First-principles data

cyclo[C(CH2CH2)CHCHCHCH]* + O* → cyclo[C(CH2CH)CHCHCHCH]* + OH* on Ir(100)
functional: RPBE//rev-vdW-DF2
remark: a lower minimum lies just before the saddle
reaction barrier referenced to the separately adsorbed reactants: 0.82 eV

Ru (space group P63/mmc), Cl-N pair (Cl off-centre on a vacant Ru site and interstitial N), 96-site supercell, 3.52 Å apart, sharing no host neighbours, Cl beside 3 Ru, N beside 6 Ru
functional: RPBE on rescaled r²SCAN geometries
remark: not checked against measurements; may include binding to the vacancy beside Cl; the interaction reaches far, so further shells and periodic images may matter
binding energy (positive for attraction): 0.275 eV

4H-SiC, (Cl_C + F_i) complex, 4H polytype, charge -1, spin 1/2, on the hexagonal site of C, about C1 symmetry, nucleus: Cl with 3 Si at 2.03 to 2.53 Å and 1 F at 2.20 Å, part of the defect, 2.53 Å from the atom with the most spin
functional: DD-PBE0 on HSE06 geometries
Voronoi atomic spin population ρ: 0.024 electrons

Si2Cl6 on the Si-terminated IrSi(011) surface (axes b < a < c) with a precoverage of 7.6 Cl per nm², lateral cell area: 1.57 nm²
functional: rev-vdW-DF2
r(Cl–Si) within the adsorbate: 2.05 angstrom
Si–Si bond distance in the adsorbate: 2.34 angstrom